| Compound | Space group | System | Functional | Remark | Result |
|---|---|---|---|---|---|
| NiS4Sc2 | Fd-3m | - | PET-OMat-S (machine-learned potential) | not the ground state; without LO-TO splitting | highest-frequency Γ mode without LO–TO splitting 337 cm-1 |
| Sr3MgFe2O9 | P-3m1 | on the lattice of Ba3MgFe2O9 | PBEsol+DMFT | - | theoretical VBM–CBM gap 1.44 eV |